Simulation summary

At the RPBE//rev-vdW-DF2 level, Al(CH3)3 adsorbed on Al-terminated θ-CuAl2(001) precovered with 1.6 dmap per nm² (1.83 nm² cell, dmap: 1-dimethylamino-2-propoxide) (remark: the same calculation in rev-vdW-DF2 missed its lab check on clean surfaces; the clean surface's cell may differ in width) shows an adsorption energy relative to that on the clean surface (positive = destabilized) of 0.48 eV.
According to transition-state theory on r2SCAN+rVV10, RuO4 adsorbed on a full inhibitor layer of hexafluoroacetylacetone (enol) (bound by Hhfac + NH2* → C5HO2F6* + NH3; 1.7 per nm²), less one molecule per cell, on amorphous Si$_3$N$_4$ with 4.3 NH$_2$ and 4.3 NH per 100 Å² of surface (1.16 nm² slab cell, gas phase at 10 Pa) (remark: not checked against measurements; one patch of a glass that a learned potential made; the slab has a lower form; with estimated vibrations) has a log10 of the fractional coverage of physisorbed or chemisorbed intact molecules in equilibrium with the gas at 250 °C, not counting reactions of -4.7.
According to HSE06-D3(BJ) on r2SCAN+rVV10 geometries, the BN/Ga$_2$Se$_3$ heterobilayer with polar α-In$_2$Se$_3$-type Ga$_2$Se$_3$ (√7×√7 on √3×√3 cells, rotated by 11°, the polar layer strained to fit, as the polar layer's dipole switches from away from BN to toward it) (remark: not checked against measurements) has a ΔE of 0.53 meV/Å^2 and a change in electrostatic potential difference (top vacuum minus bottom vacuum) of 2.557 V.
According to HSE06 hybrid DFT, the O$_\text{i}$–S$_\text{Si}$ center in c-silicon (charge +1, spin 1/2, about C1 symmetry, nucleus: Si with 4 Si at 2.35 to 2.36 Å, 3.65 Å from the atom with the most spin) (remark: the isotropic part lacks core polarization) has a ²⁹Si principal hyperfine coupling constant (smallest in magnitude) of -29.4 MHz, a ²⁹Si hyperfine parameter A$_2$ (principal values ordered by magnitude) of -31.2 MHz and a ²⁹Si HF tensor principal value A$_{ii}$ (largest in magnitude) of -37.4 MHz.
At the rev-vdW-DF2 level, NH$_2$NH adsorbed on the Ru(0001) surface precovered with 11.8 × 10^14 O atoms/cm² (periodic surface cell of 1.02 square nanometres) shows a smallest bond length between N of the adsorbate and Ru of the surface of 2.09 Å, a N–H bond length in the adsorbate of 1.03 Å and a r(N–N) within the adsorbate of 1.44 Å.
At the rev-vdW-DF2 level, Cl adlayer on the Al-terminated Al$_3$Ta(110) surface (periodic surface cell of 1.4 square nanometres) (remark: not checked against measurements; the surface itself rearranges) shows an adsorbate formation energy averaged over the layer, 7.2 nm⁻², with the chemical potential set by Cl$_2$(g) of -2.27 eV, an adsorbate formation energy averaged over the layer, 8.6 nm⁻², with the chemical potential set by Cl$_2$(g) of -2.24 eV and an adsorbate formation energy averaged over the layer, 10.0 nm⁻², with the chemical potential set by Cl$_2$(g) of -2.15 eV.
According to r2SCAN+rVV10, the band of the Si-O stretch of OH bonded to Si (mixed with the motion of the slab's own bonds; 3 modes per cell) at the reacting site before the step O-H* + SiH3(NiPr2) → O-SiH3* + HNiPr2 on amorphous SiO$_2$ with a surface OH density of 4.1 nm⁻² (slab model with a cell area of 1.5 nm²) (remark: not checked against measurements; one small patch, and a learned potential made the glass) has an infrared band strength per cell for out-of-plane polarisation of 190 km/mol.
According to r2SCAN meta-GGA, interstitial C at the Σ9 (221)[1$\bar{1}$0] symmetric tilt grain boundary in CsCl-type NiAl (minimum-energy interstitial configuration, one solute per 0.74 nm²) (remark: not checked against measurements) has an energy of the segregated solute minus that of the solute at an interstitial site in bulk NiAl of -1.14 eV.
According to optB88-vdW//r2SCAN+rVV10, bis(cyclopentadienyl)dimethylhafnium adsorbed on a full inhibitor layer of aniline (bound by aniline → C6H6N* + ½ H2; 2.0 per nm²), less one molecule per cell, on W(110) (clean surface) (1.48 nm² periodic slab model) (remark: not checked against measurements) has an adsorption energy for molecular (undissociated) adsorption, negative if favourable of -1.43 eV.
At the DFT-LDA level, m-phase HfO$_2$ (P21/c), Y dopant at 6.25% of cation sites, O vacancies at 1.56% (charge-compensating) and 1.56% (uncompensated) of O sites (zero external stress, random alloy modelled by one Hf$_{30}$Y$_2$O$_{62}$ SQS) (remark: not checked against measurements) shows a tr(ε^S)/3 (static, relative) of 17.7, a tr(ε$_∞$)/3 of 5.17, a minimum principal value of the static relative permittivity tensor at fixed strain of 14.7, a second-largest principal static permittivity at constant strain of 18.4 and a maximum principal value of the clamped static dielectric tensor (constant strain) of 20.0.
According to LAK on r2SCAN geometries, an O atom (bonded to 1 In, 1 Ga and 1 Zn; 3.66 Å from the defect) at interstitial H (charge +1; as a hydroxyl; nearest metals Ga at 2.4 Å, In at 2.6 Å, In at 2.6 Å, Zn at 2.7 Å and Zn at 2.9 Å) in amorphous In-Ga-Zn oxide (In:Ga:Zn = 1:3:6) (remark: such values missed their lab check; a learned potential made the glass) has a ¹⁷O QCC (C_Q) of 3.35 MHz.
At the r2SCAN + T-matrix and Boltzmann transport level, Fe on Al's site in α-Al2O3 (R-3c) (neutral, 5 unpaired electrons, averaged over directions) (remark: this method missed its lab check; leaves out scattering by the defect's spin or reorientation) shows a κ$_{lat}$(300 K) at a defect concentration of 1×10¹⁷ cm⁻³ of 39.5 W m-1 K-1, a lattice component of the thermal conductivity at room temperature with 1 × 10¹⁸ defects per cm³ of 39.5 W m-1 K-1, a k$_L$ (300 K, defect conc. 1e19 cm⁻³) of 38.8 W m-1 K-1, a lattice thermal conductivity at room temperature for a defect concentration of 1 × 10²⁰ cm⁻³ of 34.6 W m-1 K-1 and a lattice thermal conductivity κ$_L$ (300 K, 1e21 defects/cm³) of 22.9 W m-1 K-1.
At the ωB97M(2)//PBE0-D3(BJ) level, the gas-phase reaction Be(OtBu)2 → Be(OH)(OtBu) + Me2C=CH2 (remark: not checked against measurements) shows an enthalpy of reaction at 298 K of 61.0 kJ/mol.
At the r2SCAN on r2SCAN+rVV10 geometries level, the reaction Si-CH3 + H2O → Si-OH + CH4 of one molecule with one Si-CH3 bond in carbon-doped oxide (SiCOH) with two CH3 for every three Si (amorphous Si$_{27}$C$_{18}$O$_{45}$H$_{54}$ model) (lowest among the bonds of this kind examined) (remark: the same calculation in r2SCAN+rVV10 missed its lab check on reaction energies; the glass is a bond-switching model) shows an E$_{products}$ − E$_{reactants}$ (free molecule and empty glass as reactants, byproduct removed to the gas phase) of -1.44 eV.
At the optB88-vdW//rev-vdW-DF2 level, the reaction Co(acac)* + H* → Co* + Hacac* on Al/Co-terminated CoAl(110) (Hacac: acetylacetone (enol), acac: acetylacetonate) (remark: the same calculation in rev-vdW-DF2 missed its lab check; the program warned about an electronic state; only an estimate, as no saddle converged) shows an activation energy relative to the separately adsorbed reactants of 2.23 eV.
At the collision-limit rate theory on CCSD(T)//ωB97X-D3(BJ) level, the gas-phase oxidative addition of SiH$_2$Cl$_2$ to RhH(CO)$_3$ to form RhH$_2$(SiHCl$_2$)(CO)$_3$ (remark: the same calculation in ωB97M-V missed its lab check on rates; no saddle was found, and the real rate may be far lower; may be far slower at low pressure) shows a common logarithm of an upper bound on the second-order rate coefficient in cm³ molecule⁻¹ s⁻¹ at 100 °C in the infinite-pressure limit of -9.6, a common logarithm of an upper bound on the second-order rate coefficient in cm³ molecule⁻¹ s⁻¹ at 200 °C in the infinite-pressure limit of -9.5, a common logarithm of an upper bound on the second-order rate coefficient in cm³ molecule⁻¹ s⁻¹ at 300 °C in the infinite-pressure limit of -9.5 and a common logarithm of an upper bound on the second-order rate coefficient in cm³ molecule⁻¹ s⁻¹ at 400 °C in the infinite-pressure limit of -9.6.